Calculated properties

Compound & Space group & Case & Theory & Remark & Substitution energy [eV] \\
\hline
NbW2MoS8 & P1 & Cr(W) (site 1 of 2), 1/6 substitution & PET-OMat-S (machine-learned potential) & doubtful: it includes the strain energy of another functional's geometry & 0.72 \\
CuZn8 & I4/mmm & In(Zn) (next to 2 Cu and 10 Zn), 1/24 substitution & LDA & doubtful: it includes the strain energy of another functional's geometry & 0.97 \\
CuC4NH3I & P-1 & Au(Cu), 1/4 substitution & HSE06+D3(BJ) & doubtful: it includes the strain energy of another functional's geometry & 0.98 \\
RhIn2S4 & Imma & Cl(S) (next to 3 In and 1 Rh), 1/16 substitution & PBEsol & - & -0.19 \\
K2VCl3F & Immm & S(Cl) (next to 1 V), 1/15 substitution & r2SCAN+D3(BJ)-ATM & not the ground state; doubtful: it includes the strain energy of another functional's geometry & 1.57 \\
A15 Cr3Pt & - & Sn(Pt), 1/8 substitution & rev-vdW-DF2 & doubtful: it includes the strain energy of another functional's geometry & 1.70 \\
PdSn5 & Fmmm & Ga(Sn) (site 1 of 3), 1/20 substitution & HSE06 & - & -0.03 \\
2H-AgAlO2 & - & Se(Al), 1/8 substitution & PBEsol & - & 8.83 \\
GeS2 & I-42d & Pd substituting for Ge, 1 in 10 & SevenNet-l3i5 (machine-learned potential) & - & 1.93 \\
Sc2CrH6 & Fm-3m & Mo(Cr), 1/4 substitution & LDA & doubtful: it includes the strain energy of another functional's geometry & 0.51 \\
TiPtS2Se2 & Pm & I(Se) (next to 1 Pt and 2 Ti), 1/8 substitution & r2SCAN+rVV10 & - & 0.18 \\
ordered AlP0.5As0.25Sb0.25 & Amm2 & Te(As), 1/6 substitution & MACE-MPA-0 (machine-learned potential) & - & 0.48 \\
Rb2SbF5 & Cmcm & Ge(Sb), 1/4 substitution & PBEsol & - & 0.79 \\
D022 NbAl3 & - & substitutional vanadium impurity at the aluminum site (site 2 of 2), 1/27 substitution & MACE-MPA-0 (machine-learned potential) & - & 1.40 \\
TaPd2 & Immm & Ga(Pd), 1/18 substitution & r²SCAN & - & 0.12 \\
Mg2ScZn & P4mm & Cd(Zn), 1/8 substitution & PBEsol & - & 0.13 \\
high-temperature BaSiO3 & - & substitutional vanadium impurity at the silicon site, 1/8 substitution & r²SCAN & - & 1.58 \\
MnFe2Si & Fm-3m & Li substituting for Fe, 1 in 16 & optPBE-vdW & doubtful: it includes the strain energy of another functional's geometry & 0.34 \\
RhCo3Sb12 & R-3 & Pb(Sb) (next to 1 Co, 1 Rh and 2 Sb), 1/24 substitution & PBEsol & doubtful & 0.86 \\
Ti4GaC2Se & P-6m2 & substitutional vanadium impurity at the titanium site (site 2 of 2), 1/16 substitution & PBEsol & - & 0.57 \\
L10 NiPt & P4/mmm & Ag substituting for Ni, 1 in 16 & r²SCAN & - & 0.86 \\
Ca4MgIn3 & R-3m & Hg(In) (14-fold site), 1/12 substitution & r²SCAN & - & 0.06 \\
SrAgBiSe3 & P2_1/m & Hf(Bi), 1/4 substitution & PBEsol & - & -1.80 \\
Cd2HgZn3S6 & P3m1 & Cl(S) (next to 1 Hg and 3 Zn), 1/18 substitution & MACE-MPA-0+D3(BJ) (machine-learned potential) & - & 0.06 \\
YB6 & Pm-3m & Ga(B), 1/24 substitution & OFR2 & doubtful: it includes the strain energy of another functional's geometry & 3.17 \\
L12 Ni3Si & - & Cr(Si), 1/8 substitution & HSE06 & doubtful: it includes the strain energy of another functional's geometry & 0.96 \\
Ca3Au2Zn2Sb4 & P-3m1 & Lu(Ca) (12-fold site), 1/9 substitution & PBEsol & - & 0.83 \\
Mg2CuGaSe4 & I-42m & S(Se), 1/20 substitution & PBEsol & - & -0.35 \\
NbMo3S3Se5 & Cm & Cl(S) (next to 2 Mo and 1 Nb), 1/6 substitution & PET-OMat-S (machine-learned potential) & doubtful: it includes the strain energy of another functional's geometry & -0.32 \\
Na2PdS2 & Cmc21 & Ca substituting for Na (7-fold site), 1 in 12 & LDA & doubtful: it includes the strain energy of another functional's geometry & -1.54 \\
double perovskite Ba2YbNbO6 & - & S(O), 1/18 substitution & r²SCAN & - & 3.76 \\
Be3ZnTe4 & P-43m & S substituting for Te, 1 in 32 & PBEsol & - & -0.86 \\